First-principles data

r²SCAN predicts that the (010) surface of Cu11Au7Si2 in C2 has a γ_surf of 1.2 J m-2. r²SCAN+rVV10 gives the (001) surface of monoclinic IrOsSbTeSeS in #4 a γ_surf of 1.2 J m-2. r²SCAN predicts that the (110) surface of tetragonal TaNb₂O₆ in #136 has a γ_surf of 1.1 J m-2. r²SCAN+rVV10 predicts that the (001) surface of BaW3ReN5 in P4mm has a γ_surf of 1.4 J m-2. r²SCAN predicts that the (100) surface of tetragonal ScTaO₄ in #109 has a γ_surf of 0.9 J m-2. r²SCAN gives the (001) surface of tetragonal Mg₁₅BeO₁₆ in #131 a γ_surf of 0.1 J m-2. r²SCAN predicts that the (101̄) surface of monoclinic ordered TiSe₁.₅S₁.₅ in #6 has a γ_surf of 0.1 J m-2. r²SCAN predicts that the (101̄1) surface of hexagonal PtTl₂ in #194 (remark: perhaps lowered by a distortion) has a γ_surf of 0.2 J m-2. r²SCAN predicts that the (101) surface of ZrIr in Cmcm has a γ_surf of 1.9 J m-2. r²SCAN gives the (011̄5) surface of rhombohedral Mg₁₂Zn₃GaSe₁₆ in #160 (remark: may be polar) a γ_surf of 0.6 J m-2. r²SCAN+rVV10 predicts that the (110) surface of tetragonal Sr₂PdBON in #129 has a γ_surf of 0.9 J m-2. r²SCAN predicts that the (112̄0) surface of rhombohedral Cs₁₃Pd₅C₁₂ in #148 has a γ_surf of 0.1 J m-2. r²SCAN predicts that the (114) surface of LiTa3Os4 in I4/mmm has a γ_surf of 3.1 J m-2. r²SCAN gives the (101) surface of monoclinic Al₃O₃(PO₄) in #5 a γ_surf of 1.6 J m-2. r²SCAN+rVV10 predicts that the (111̄) surface of monoclinic Pb₂Te₃ in #15 has a γ_surf of 0.3 J m-2. r²SCAN predicts that the (101̄7) surface of rhombohedral Li₃SiS in #166 has a γ_surf of 0.5 J m-2. r²SCAN gives the (101̄) surface of monoclinic Au₂SiO₃ in #15 a γ_surf of 0.8 J m-2. r²SCAN gives the (103) surface of tetragonal ScFe₂Si₂ in #139 a γ_surf of 1.7 J m-2. r²SCAN gives the (211) surface of spinel CuInSnS₄ in #74 a γ_surf of 0.5 J m-2. r²SCAN predicts that the (100) surface of monoclinic Pd₃GeSi₂ in #14 has a γ_surf of 0.8 J m-2. r²SCAN gives the (001) surface of monoclinic Ba₁₆TiOsW₆O₄₀ in #8 (remark: may be polar) a γ_surf of 0.6 J m-2. r²SCAN+rVV10 predicts that the (211) surface of tetragonal NaLiCdSiTe₄ in #82 has a γ_surf of 0.4 J m-2. r²SCAN+rVV10 predicts that the (210) surface of cubic ordered Mg₀.₇₅Hg₀.₂₅Se in #221 has a γ_surf of 0.6 J m-2. r²SCAN gives the (20-1) surface of CuVO3 in C2/m a γ_surf of 0.3 J m-2. r²SCAN predicts that the (112) surface of Y2Pd5Si2 in P4/mmm has a γ_surf of 1.4 J m-2. r²SCAN predicts that the (010) surface of ZrAs in Cmcm has a γ_surf of 0.8 J m-2. r²SCAN+rVV10 gives the (100) surface of rock-salt SnTe a γ_surf of 0.3 J m-2. r²SCAN+rVV10 gives the (213̄1) surface of hexagonal KXe₃₄F in #187 a γ_surf of 0.1 J m-2. r²SCAN gives the (112) surface of tetragonal Sr₄Bi₂Te in #122 (remark: may be polar) a γ_surf of 0.6 J m-2. r²SCAN gives the (101̄7) surface of rhombohedral Ag₂MgCdI₆ in #146 a γ_surf of 0.1 J m-2. r²SCAN gives the (114) surface of tetragonal Rh₂TiGe in #139 a γ_surf of 2.0 J m-2. r²SCAN gives the (210) surface of ferroelectric KDP (KH₂PO₄) a γ_surf of 0.3 J m-2.